Simulation summary

crystal; space group; case; functional; remark; result
bilayer of a-HfO2 on top of a-InGa3Zn2O8; -; "O atom (bonded to 2 Ga at 1.84 to 1.93 Å and 1 Hf at 2.14 Å; 3.2 Å from the defect's centre; 0.6 Å into the amorphous InGa3Zn2O8 from the interface) at a Ga vacancy with added H (charge -2; 3.0 Å into the amorphous InGa3Zn2O8 from the interface) in a stack"; PBEsol ΔSCF on HSE06 geometries; "atoms' shifts narrowly missed their lab check; one small model of the interface; includes a wider rearrangement of the stack; an unsure alignment"; "ΔBE (O 1s, same atom, with defect minus without) 0.35 eV; contribution of initial-state effects to the oxygen 1s XPS shift compared with the same atom without the defect 0.17 eV; screening part of the defect-induced O 1s core-level shift (same atom, with vs. without the defect) 0.18 eV"
amorphous indium gallium zinc oxide with an atomic ratio of In:Ga:Zn = 3:1:1; -; "O atom (neighbours Ga at 1.83 Å (which has 4 O), Zn at 1.96 Å (3 O), In at 2.09 Å (5 O); 2.73 Å from the defect) at interstitial H (charge -1; as H on metal; nearest metals Zn at 1.6 Å, In at 1.9 Å, In at 3.0 Å, In at 3.4 Å and In at 3.5 Å)"; HSE06 ΔSCF on r2SCAN geometries; "not checked against measurements; a learned potential made the glass; usually not the lowest form at this charge; without the cell's charged background, about 0.2 eV higher per unit of positive charge"; O 1s XPS binding energy shift vs. the mean over O atoms in the defect-free film -0.33 eV
α-Al2O3; R-3c; Si on Al's site next to Zn on Al's site, charge -1, spin 1/2, about C1 symmetry, nucleus: O with 1 Si at 1.74 Å and 3 Al at 1.89 to 2.08 Å, 1.74 Å from the atom with the most spin; HSE06; this charge is never the stable one; "¹⁷O hyperfine coupling (Axx + Ayy + Azz)/3 -106 MHz; ¹⁷O dipolar hyperfine coupling T (A∥ = a_iso + 2T) -8.00 MHz; Voronoi spin population of the atom 0.055 electrons; PAW-sphere s spin population of the atom 0.011 electrons; PAW-sphere p spin population of the atom 0.033 electrons"
gaseous Rh(acac)(C4H6); -; name: (acetylacetonato)(butadiene)rhodium; binary-encounter-Bethe (BEB) theory on G0W0 levels//ωB97X-D3(BJ); not checked against measurements; "total electron-impact ionization cross section at 8 eV 0.0547 Å²; total electron-impact ionization cross section at 10 eV 1.29 Å²; total electron-impact ionization cross section at 12 eV 3.04 Å²; total electron-impact ionization cross section at 15 eV 6.57 Å²; total electron-impact ionization cross section at 20 eV 13.7 Å²; total electron-impact ionization cross section at 30 eV 24.0 Å²"
tetragonal (P42/nmc) ZrO2 with Al on 3.12% of the cation sites and Cl on 1.56% of the anion sites; -; stress-free, one quasi-random Zr31AlO63Cl cell; r2SCAN+rVV10; not checked against measurements; "K_VRH 184 GPa; VRH shear modulus 65 GPa"
m-hafnium oxide; -; Hf-site Nb neighboring O-site F, charge +1, spin 1/2, on the O site with 3 Hf at a mean 2.08 Å, about C1 symmetry, nucleus: O with 1 Nb at 2.08 Å and 3 Hf at 2.17 to 2.28 Å, 2.08 Å from the atom with the most spin; PBEsol on HSE06 geometries; -; "¹⁷O hyperfine coupling (Axx + Ayy + Azz)/3 2.96 MHz; ¹⁷O dipolar hyperfine coupling T (A∥ = a_iso + 2T) -4.14 MHz; ¹⁷O CQ -1.55 MHz; Voronoi spin population of the atom 0.034 electrons"
initially bare cubic TaN(100), after replacing 7.8 N per nm² by 3 F each; -; reaction N(surface) + 3 HF(g) → 3 F(surface) + NH3(g), 0.77 nm² supercell; RPBE//r2SCAN+rVV10; "not checked against measurements; a rebuilt layer, which a real surface needn't reach; r2SCAN+rVV10's magnetism here may be an artefact; the slab may be too thin; the starting surface has a lower form"; "coverage-averaged reaction energy, 0 → this coverage -3.49 eV; mean reaction energy between 5.2 nm⁻² and this coverage -3.15 eV"
amorphous indium gallium zinc oxide with an atomic ratio of In:Ga:Zn = 2:3:1; -; "O atom (bonded to 1 Ga and 2 Zn; 2.44 Å from the defect) at interstitial H (charge -1; as a hydroxyl; nearest metals Zn at 2.4 Å, Zn at 2.5 Å, In at 2.6 Å, Ga at 2.9 Å and Ga at 3.3 Å)"; LAK on r2SCAN geometries; "such values missed their lab check; a learned potential made the glass; metals trap two of the electrons, and in HSE06 such forms are almost never as stable as charge +1; includes a lasting rearrangement of the glass"; nuclear quadrupole coupling constant C_Q of ¹⁷O 3.85 MHz
Ru(C6H6)(tmm) adsorbed on Ru(0001) precovered with 7.5 NH per nm²; -; 1.59 nm² cell, tmm: trimethylenemethane; optB88-vdW//rev-vdW-DF2; "the same calculation in rev-vdW-DF2 missed its lab check on clean surfaces; the layer has a lower arrangement that the search missed"; "ΔE_ads (negative for stable adsorption) -0.80 eV; adsorption energy penalty vs. the clean surface (positive = weaker binding) 0.85 eV"
Ti diffusion along the Σ9 (221)[1-10] symmetric tilt grain boundary in fcc Ir; -; -; RPBE; the same calculation in r2SCAN missed its lab check; E_seg relative to the most stable bulk Ir site (negative = bound) -0.20 eV
H-terminated 4H-SiC(000-1) (one H per top C) with 6.1 H per nm² replaced by I; -; removal of one surface atom as SiI4(g), 0.98 nm² supercell; RPBE//r2SCAN+rVV10; "not checked against measurements; an upper bound; on the hexagonally stacked one of this polytype's two terraces"; E_removal (easiest site found, any ligands from the surface) 0.95 eV
orthorhombic dinickel silicide; Pnma, No. 62; Ni-site Ga, most favorable crystallographically distinct site; r²SCAN; not checked against measurements; solution energy of Ga relative to bulk Ga and bulk Ni 1.61 eV
aqueous reaction Si(NHSiH3)2F-NHSiH3 + HF + H3PO4 (Si–N cleavage, silicon nitride cluster model); -; with 3 extra waters treated explicitly, 1 mol L⁻¹ preassembled etchant, via an associative path other than the lowest path identified; ωB97M-V/SMD//B3LYP-D4; "this method missed its lab check; ωB97M-V's Si-N barriers are far below those from measured etch rates"; largest free energy barrier at 25 °C measured from the reactants or any preceding minimum 41.6 kJ/mol
clean wurtzite ZnO(10-10) surface; -; reaction Hf(NMe2)4 → Hf(NMe2)3* + NMe2* (dissociative adsorption), 1.34 nm² supercell; RPBE//r2SCAN+rVV10; "r2SCAN+rVV10 missed its lab check on barriers; a higher saddle may lie on the way; crowded by its periodic images; the saddle covers only a later part of the step; the saddle covers only part of the step"; reverse barrier 0.23 eV
gaseous NHBr2; -; name: dibromoamine; binary-encounter-Bethe (BEB) theory on G0W0 levels//ωB97X-D3(BJ); not checked against measurements; "ionization rate constant Kiz for Maxwellian electrons at Te = 2 eV 3.3e-16 m³/s; ionization rate constant Kiz for Maxwellian electrons at Te = 3 eV 2.7e-15 m³/s; ionization rate constant Kiz for Maxwellian electrons at Te = 5 eV 1.7e-14 m³/s; ionization rate constant Kiz for Maxwellian electrons at Te = 10 eV 8.3e-14 m³/s"
bare (111)-oriented copper surface; -; "surface Cu atom (bonded to 9 Cu, and to Ge of the adsorbate; level with the adsorbate-free surface's top heavy atom) beside the adsorbed product of the step GeH4 → GeH3* + H*, adsorption density 1.14 nm⁻²"; r2SCAN on r2SCAN+rVV10 geometries; the product may have lower forms; "ground-state QTAIM charge of Cu -0.04 e; final-state Bader charge of Cu, including the core-hole charge 0.47 e"
GaN(1-100)–SiO2 interface structure; -; "Si atom (bonded to 3 O at 1.61 to 1.66 Å and 1 Ga at 2.52 Å; 2.1 Å from the defect's centre; 1.1 Å into the amorphous SiO2 from the interface) at an N vacancy (charge -1; 0.6 Å into the GaN from the interface) in a stack"; HSE06 ΔSCF; "atoms' shifts narrowly missed their lab check; one small model of the interface; the frozen core made Si's shifts 12% too large in test molecules"; Si 2p CLS vs. mean BE inside defect-free a-SiO2 -2.45 eV
V_O + 2 H near the a-HfO2/a-SiO2 interface; -; depth in a-HfO2 = 2.7 Å, relative to interface 1; r²SCAN; "one site in one model; a metastable level in HSE06; the glass itself may hold the carrier; the passivant doesn't stay bonded at the defect; the same calculation in HSE06 missed its lab check"; Et − Ev (+3/+2), a-HfO2 0.43 eV
layer of atomic H on the Mo/Si-terminated tetragonal MoSi2(110) surface; -; H areal density 9.3 atoms nm⁻²; rev-vdW-DF2; "this method missed its lab check on pure metals; metastable, as a structure with two adatoms bonded lies lower"; mean adsorption energy per H atom relative to gaseous ½ H2, negative if exothermic -0.30 eV
single magnesium atom on the (100) face of tungsten; -; -; transition-state theory on PBEsol with r2SCAN+rVV10's prefactor; the same calculation in r2SCAN+rVV10 missed its lab check on barriers; "surface-diffusion hop rate per path, second-lowest-barrier direction, 25 °C 7.6 s⁻¹; surface-diffusion hop rate per path, second-lowest-barrier direction, 100 °C 1900 s⁻¹; surface-diffusion hop rate per path, second-lowest-barrier direction, 250 °C 1.1e+06 s⁻¹; surface-diffusion hop rate per path, second-lowest-barrier direction, 400 °C 3.6e+07 s⁻¹"
reaction Cu(acac)2* → Cu(acac)* + acac* on Al-terminated θ-CuAl2(001) precovered with 1.1 acac per nm²; -; 1.83 nm² cell, acac: acetylacetonate; RPBE//rev-vdW-DF2; the saddle has no imaginary mode on a rigid slab; ETS relative to the gas-phase reactant -1.88 eV
(001) face of silicon (2×1 structure, rest of the surface covered with H); -; band of the bend of GeH bonded to three Si (2 modes per cell) at the reacting site before the step Br* + H* → HBr(g) (at neighbouring atoms of two dimers in one row (Ge-Br and Ge-H)), 2.4 nm² surface cell; r2SCAN+rVV10; not checked against measurements; absolute IR intensity A per cell (E-field perpendicular to the surface) 0.1 km/mol
gadolinium-doped HfO2 in the polar Pca2_1 phase, Gd on 6.25% of cation sites with compensating V_O on 1.56% of O sites; -; film orientation (111), biaxial strain +1%, one Hf30Gd2O63 SQS, switching path: uniform, via tetragonal; LDA; not checked against measurements; "polarization switching barrier 59.1 meV per formula unit; E_reversed − E_initial (dopants fixed in place) 18.9 meV per formula unit; Ps = ΔP/2 along the c axis 49.5 μC/cm2"
bare C54-TiSi2(001); -; "C atom (in C2H6N; bonded to 3 H and N; one of 2 alike) of reacted ZrCp(NMe2)3 (split into C9H17N2Zr (on Si and Ti) and C2H6N (on Ti)), coverage 0.64 per nm²"; PBEsol ΔSCF on r2SCAN+rVV10 geometries; "its lab check passed, but had no case like this; the thin slab distorts; the surface is metastable, as it has a lower form; other products may be lower"; C 1s core-level binding energy relative to EF (calibrated against one experimental peak) 285.35 eV